Compound; Space group; Theory; Calculated energy gap [eV]
CdF6He2Sn; #225; EV93; 4.62